Computed values

We ran transition-state theory on optB88-vdW//r²SCAN+rVV10 on tetrakis(dimethylamido)hafnium adsorbed on a full inhibitor layer of ethanol (bound by EtOH + OH* → C2H5O* + H2O; 5.6 per nm²), less one molecule per cell, on OH-covered Cu2O(100) (5.6 bridging OH per nm²), a model for native Cu oxide (in-plane cell area 1.43 nm²) (remark: not checked against measurements; with estimated vibrations) and found that its log10 of the rate constant of molecular desorption in s⁻¹ (150 °C) is 10.2, its log10 of the rate constant of molecular desorption in s⁻¹ (250 °C) is 11.9 and its log10 of the rate constant of molecular desorption in s⁻¹ (350 °C) is 13.0. We ran RPBE on hexagonal SrNi3Ge2 [P63/mmc] (remark: not checked against measurements) and found that its squared Drude plasma energy (along a) is 30.7 eV² and its squared Drude plasma energy (along c) is 1.61 eV². We ran r²SCAN+rVV10 on a free-standing (001) film of 6 cation layers cut from polar orthorhombic (Pca21) Hf0.5Zr0.5O2 (polar axis c, Hf and Zr in alternate planes, with 2 × (F⁻ added on the positive face and O replaced by F on the negative face) per 26 Å² cell, faces named by its polarization as cut) (remark: not checked against measurements; the film left that phase as it relaxed, and what it became depends on the search) and found that its excess stress per face along the cell's 5.04 Å edge (positive if tensile) is -0.52 N/m, its excess stress per face perpendicular to the cell's 5.04 Å edge (positive if tensile) is 0.96 N/m and its magnitude of the shear excess stress per face along the cell's 5.04 Å edge is 0.99 N/m. When an O atom (bonded to 3 Ga; 2.44 Å from the defect) at an O vacancy holding one H (charge -1; as H on metal; the missing O was bonded to 4 Ga; nearest metals Ga at 1.9 Å, Ga at 2.1 Å, Ga at 2.2 Å, Ga at 2.3 Å and Ga at 3.2 Å) in Ga2O3 with an amorphous structure is calculated with LAK on r²SCAN geometries (remark: such values missed their lab check; a learned potential made the glass; metals trap two of the electrons, and in HSE06 such forms are almost never as stable as charge +1), the quadrupole coupling C_Q of ¹⁷O is -3.85 MHz. We ran ωB97M-V//ωB97X-D3(BJ) on the gas-phase dissociative ionization e⁻ + AlMePh → AlPh⁺ + CH3 + 2 e⁻ (remark: not checked against measurements) and found that its thermochemical threshold energy at 0 K is 9.34 eV. We ran ωB97X-D3(BJ) on gaseous Nb((CH3)3CNH)(N(CH3)2)3(OH) and found that its dipole moment is 1.93 D. When a surface Ru atom (bonded to H, 6 Al and 4 Ru; level with the adsorbate-free surface's top heavy atom; one of 2 alike) beside reacted SiH3 (split into SiH (on Ru) and 2 × H (on Ru)) on clean RuAl(110) (1.00 nm⁻² coverage) is calculated with RPBE ΔSCF on r²SCAN+rVV10 geometries (remark: its lab check passed, but had no case like this; its calibration, in a metal, may not carry over; other products may be lower), the core-level Ru 3d5/2 binding energy (from the Fermi level, calibrated to one measured line) is 278.66 eV. When the decomposition SiClF* → SiF* + Cl* over Si-terminated IrSi(011), indexed with b < a < c is calculated with optB88-vdW//rev-vdW-DF2 (remark: not checked against measurements), the reaction energy (each species adsorbed separately) is 0.08 eV. When HF on the siloxane-terminated α-quartz SiO2(0001) surface (not dissociated, surface concentration 0.70E14 cm-2) is calculated with rev-vdW-DF2//r²SCAN+rVV10 (remark: not checked against measurements), the adsorption energy (negative if bound) is -0.22 eV. When a substitutional boron impurity at the carbon site paired with a substitutional phosphorus impurity at the carbon site in 4H-silicon carbide (ground-state configuration in each charge state) is calculated with DFT-HSE06 (remark: not checked against measurements), the relaxation volume (charge +1, Fermi level at the valence band top) is 15.8 Å³, the relaxation volume (charge +1, Fermi level at the conduction band bottom) is 16.2 Å³, the slope of the formation energy with tensile biaxial strain in the (001) plane (charge +1, Fermi level at the valence band top) is -396 meV/%, the slope of the formation energy with tensile strain under uniaxial stress along [100] (charge +1, Fermi level at the valence band top, minimum over orientations) is -200 meV/% and the slope of the formation energy with tensile strain under uniaxial stress along [100] (charge +1, Fermi level at the valence band top, maximum over orientations) is -82 meV/%. When the reaction O-H* + Ru(EtCp)2 → O-Ru(EtCp)* + EtCpH (Ru(EtCp)2 = bis(ethylcyclopentadienyl)ruthenium) at a full inhibitor layer of (dimethylamino)trimethylsilane (bound by SiMe3(NMe2) + H* → SiC3H9* + C2H7N; 2.7 per nm²), less one molecule per cell, on a-WO3 surface (4.1 OH nm⁻²) representing the native oxide of tungsten (in-plane cell area 1.46 nm²) is calculated with r²SCAN+rVV10 (remark: not checked against measurements; one patch of a glass that a learned potential made), the reaction energy (from the separated reactants to the adsorbed products) is 1.71 eV and the reaction energy (from the separated reactants to the separated products) is 1.67 eV. We ran HISS on a substitutional selenium impurity at the oxygen site in monoclinic IGZO (InGaZnO4) [P2/m] (cations ordered, O site, first shell of 1 Ga + 3 In with mean distance 2.15 Å, m_tot = 1 μB at q = +3 and 0 μB at q = +2, metastable (not lowest-energy) state at q = +2) (remark: it has rearranged away from the named sites; one charge is never the lowest (negative U); an unsure charge correction) and found that its mass-weighted displacement ΔQ between the charge states (+3/+2) is 8.82 amu^½ Å and its largest displacement of an atom between the charge states (+3/+2) is 0.79 Å.